With PBEsol, we obtain for a neutral phosphorus monovacancy in Y<sub>4</sub>AsP<sub>2</sub> in P2<sub>1</sub>/m (calculated in a cell of 28 atoms) a density of states within about 0.4 eV of the Fermi level of 0.671 states/eV per atom.